Simulation summary

Q: What does HSE06-D3//r²SCAN+rVV10 give for ZrCl4 on F-functionalized α-cristobalite SiO2(101) (4.9 F per nm²) (adsorbed without dissociation, 0.61/nm²) (remark: not checked against measurements)?
A: The adsorption energy (negative if bound) is -0.53 eV.

Q: What does optB88-vdW//rev-vdW-DF2 give for MoO2Cl adsorbed on Mo(110) precovered with 16.9 Si per nm² (1.12 nm² cell) (remark: the same calculation in rev-vdW-DF2 missed its lab check on clean surfaces)?
A: The adsorption energy (negative if bound) is -3.81 eV.

Q: What does RPBE-D3//r²SCAN+rVV10 give for (2,4-dimethylpentadienyl)(ethylcyclopentadienyl)ruthenium adsorbed on Si(100)-(2×1), with one OH and one H on each dimer, and every OH on the same side of the row (coverage 0.85 per nm², intact) (remark: not checked against measurements)?
A: The adsorption energy (negative if bound) is -0.86 eV.

Task: estimate the RPBE-D3//r²SCAN+rVV10 result for AlHMe2 adsorbed on amorphous HfO2 with 6.7 OH per nm² (adsorbed without dissociation, 0.84/nm²) (remark: not checked against measurements; one small patch, and a learned potential made the glass; counts from the monomer, though the vapour can be largely dimers).
Answer: adsorption energy (negative if bound) -1.82 eV

Task: estimate the rev-vdW-DF2 result for RhH(PF3)4 adsorbed on Si-terminated MnP-type RhSi(011) (axes b < a < c) precovered with 5.1 I per nm² (surface cell area 1.58 nm²) (remark: this method missed its lab check on clean surfaces; the search may have missed a lower arrangement of the layer).
Answer: adsorption energy (negative if bound) -0.43 eV and change in adsorption energy from the clean surface (positive if weaker) 0.20 eV

Q: What does RPBE-D3//r²SCAN+rVV10 give for NH3 adsorbed on chlorinated α-Al2O3(0001), with 5.1 terminal Cl and 5.1 bridging OH per nm² (adsorbed without dissociation, 0.73/nm²) (remark: not checked against measurements; at best metastable, as a reacted form is lower in r2SCAN+rVV10)?
A: The adsorption energy (negative if bound) is -0.88 eV.

Q: What does rev-vdW-DF2 give for CO* on Ir(111) at a CO precoverage of 5.8 nm⁻² (surface cell area 1.03 nm²) (remark: this method missed its lab check on clean surfaces)?
A: The adsorption energy (negative if bound) is -1.96 eV and the change in adsorption energy from the clean surface (positive if weaker) is 0.22 eV.

Task: estimate the rev-vdW-DF2//r²SCAN+rVV10 result for HfCp2Cl2 adsorbed on β-Si3N4(0001) with 6.0 NH2 and 6.0 NH per nm² (adsorbed without dissociation, 0.67/nm²) (remark: not checked against measurements).
Answer: adsorption energy (negative if bound) -0.67 eV